compound	space group	system	method	remark	result
fluorinated (001) surface of monoclinic HfO2 with a bridging F coverage of 7.6 nm⁻²	-	surface Hf atom (bonded to 4 O and 2 F, and to Cl of the adsorbate; 1.1 Å below the adsorbate-free surface's top heavy atom) beside intact adsorbed ZrCl4, areal coverage of 0.95 per square nanometer	r²SCAN on r²SCAN+rVV10 geometries	one of several forms of this termination; the surface is metastable, as it has a lower form	Bader charge of Hf (ground state) 2.65 e; Bader charge of Hf (with the core hole, counting its charge) 2.79 e
the gas-phase ligand exchange Co(CH2CHCH2)(CO)3 + BCl3 → CoCl(CO)3 + BCl2CH2CHCH2	-	-	ωB97M-V on a saddle from the learned potential OrbMol-v2	not checked against measurements; DFT didn't confirm this saddle	transition-state electronic energy relative to the separated reactants (triplet path) 82.7 kJ/mol
ferroelectric LiNbO3	R3c	Ni on Nb's site	DD-RSH-CAM	a further charge may be stable; the carriers may be the host's own; a charge may not be stable; this method missed its lab check	highest stable charge 3 e
4H-SiC	#186	Si-F pair (Si_C–F_i), 4H polytype, +3 charge state, C site with 4 Si neighbors at 1.89 Å	DFT (r2SCAN)	-	Bader charge of C (mean over 2 atoms 3.2 Å from the defect's centre) -2.73 e; Bader charge of C (mean over 2 atoms 3.3 Å from the defect's centre) -2.71 e; Bader charge of Si (mean over 3 atoms 3.4 Å from the defect's centre) 2.75 e; Bader charge of C (one atom 3.5 Å from the defect's centre) -2.72 e; Bader charge of C (one atom 4.4 Å from the defect's centre) -2.80 e; Bader charge of Si (one atom 4.4 Å from the defect's centre) 2.63 e
the reaction CO* → C* + O* on Al/Co-terminated CoAl(110) precovered with 6.6 CO per nm²	-	0.91 nm² cell	RPBE//rev-vdW-DF2	the layer rearranges into a higher form than its reference, and a lower one may exist	activation barrier from the adsorbed reactant 2.23 eV; reverse activation barrier from the separately adsorbed products 1.87 eV; energy of the transition state less that on the clean surface, both relative to the gas 0.71 eV
gas-phase adduct of Al(CH3)2(NH2) with NH3 preceding protonolysis to Al(CH3)(NH2)2 and CH4	-	total electron spin 0	PW6B95-D3(BJ)//ωB97X-D3(BJ)	not checked against measurements	enthalpy at 298 K relative to the separated reactants -80.5 kJ/mol
monoclinic HfO2(001) film on an amorphous SiO2 substrate	-	Hf atom (bonded to 6 O at 2.06 to 2.33 Å and 1 Si at 2.86 Å; 2.0 Å from the defect's centre; 0.9 Å into the monoclinic HfO2 from the interface) at an O vacancy (charge -1; spin moment 1 μB; 0.6 Å into the amorphous SiO2 from the interface) in a stack	r²SCAN ΔSCF on HSE06 geometries	atoms' shifts narrowly missed their lab check; one small model of the interface; the mean of any spin-split line; the frozen core made Hf's shifts 21% too large in test molecules	core-level Hf 4f binding-energy shift (relative to the mean line inside the monoclinic HfO2 without the defect) -1.26 eV
gas-phase reaction between SiH3N(CH3)2 and atomic F yielding SiH3N(CH2)(CH3) and HF by abstraction	-	-	ωB97M-V//ωB97X-D3(BJ)	-	reaction enthalpy at 298 K -179.3 kJ/mol; Gibbs energy of reaction at 100 °C and 1 bar -189.4 kJ/mol; Gibbs energy of reaction at 200 °C and 1 bar -192.3 kJ/mol; Gibbs energy of reaction at 300 °C and 1 bar -195.4 kJ/mol; Gibbs energy of reaction at 400 °C and 1 bar -198.6 kJ/mol
gas-phase dissociative ionization e⁻ + GaH2(hmds) → GaH(hmds) + H⁺ + 2 e⁻	-	hmds: bis(trimethylsilyl)amido	PBE0-D3(BJ)//ωB97X-D3(BJ)	not checked against measurements	thermochemical threshold energy at 0 K 16.87 eV
•As≡Ga3 dangling bond with an added Cl, near the interface of HfO2 on GaAs(110)	-	1.1 Å into GaAs from interface 2, the lower-side (110) GaAs–HfO2 interface	TASK	one site in one model; a lower structure may be missing; the passivant doesn't stay bonded at the defect; the defect moves or rebonds away from this site; its depth differs with its charge; the same calculation in HSE06 missed its lab check	transition level above valence band of GaAs (-1/-2) 0.38 eV
bixbyite La2O3	-	N interstitial (N_i), chemical potentials referenced to the elemental phases	hybrid DFT (HSE06)	a lower state may be missing; not checked against measurements	formation energy with Fermi level in mid gap 3.32 eV; most stable charge with Fermi level in mid gap 0.00 e; formation energy with Fermi level at valence band top (charge +3) -1.79 eV; formation energy with Fermi level at valence band top (charge +2) -0.78 eV; formation energy with Fermi level at valence band top (charge 0) 3.32 eV; formation energy with Fermi level at valence band top (charge -1) 5.98 eV
one sulfur atom incorporated on the titanium sublattice of Ti5Si3 at 0.2 Å below the Si/Ti-terminated (0001) face	-	structural relaxation displaces sulfur from the site	rev-vdW-DF2	this method missed its lab check on pure metals	substitution energy (S taken from gaseous H2S minus H2, Ti returned to solid Ti) -1.22 eV; segregation energy (from the like site 5.1 Å deep, negative if this site is favored) -1.35 eV